Computed values

DFT-PBEsol gives CV2 (#164) (-1.2% strain applied along the [11-20] axis) a theoretical band gap of 0.00 eV. Experimentally, unstrained VC0.5 (alloy, orthorhombic, Pbcn) has a band gap of 0 eV (a metal, no gap). TPSSh predicts that AuCs3SSe (#161) has a theoretical band gap of 2.99 eV. HISS gives In2Sb2Se3Te3 (#6) a theoretical band gap of 0.59 eV. DFT-HSE06 gives CuLa2NiSb2 (#187) a theoretical band gap of 0.00 eV. DD-RSH-CAM gives Al4AsSb3 (#38) a theoretical band gap of 1.03 eV. DD-RSH-CAM predicts that CdSn2O2Br2 (C2/m) has a theoretical band gap of 3.35 eV. DFT-HSE06 predicts that Ta2NiAl3 (P63/mmc) (at 10 GPa) has a theoretical band gap of 0.00 eV. DFT-r2SCAN gives TiTa5 (C2/m) a theoretical band gap of 0.00 eV. rVV10 gives BiBrCa3Cl2 (#123) a theoretical band gap of 1.53 eV. DFT-HSE06 predicts that GaLiSSe (#24) has a theoretical band gap of 3.68 eV. DFT-HSE06 predicts that AlBiO3 (#99) (at 10 GPa) has a theoretical band gap of 2.89 eV. DFT-HSE06 gives MgHg3SSe2Te (Cm) (-2.4% biaxial strain in the (100) plane) a theoretical band gap of 0.87 eV.